compound  symmetry  functional  result
Y3Ru2Ge7  Cmmm  r2SCAN  mean Bader charge (Y) 1.70 e; mean Bader charge (Ru) -0.95 e; mean Bader charge (Ge) -0.46 e
TaCrP4  Cm  r2SCAN  sizes of spin moments (with spin-orbit coupling, Cr) 1.50 μB
Cr2Ni5Ir2  P-1  r2SCAN  states at the Fermi level per eV per atom of its element (Cr 3d) 0.79; states at the Fermi level per eV per atom of its element (Ni 3d) 0.95; states at the Fermi level per eV per atom of its element (Ir 5d) 0.98
CaTaAs2  R-3m  r2SCAN  states at the Fermi level 0.49 per eV per atom
La2CoGaBi  P4/mmm  r2SCAN+rVV10  colour CIELAB (L*) 76; colour CIELAB (a*) 2; colour CIELAB (b*) 1; colour CIELAB (C*) 2
Sc4NiAl12  Im-3m  r2SCAN  nearest neighbours (Ni–Al) 2.33 Å; nearest neighbours (Al–Al) 2.76 Å; nearest neighbours (Sc–Al) 2.93 Å
V6Mo5Fe  Immm  r2SCAN  electrons per atom (filled shells, V 3d) 3.9; band centre from the Fermi level (filled shells, V 3d) -1.76 eV; electrons per atom (filled shells, Mo 4d) 5.4; band centre from the Fermi level (filled shells, Mo 4d) -2.27 eV; electrons per atom (filled shells, Fe 3d) 6.7; band centre from the Fermi level (filled shells, Fe 3d) -2.40 eV
KGdCuO3  C2/m  r2SCAN+U  largest spin moment within a sphere 6.86 μB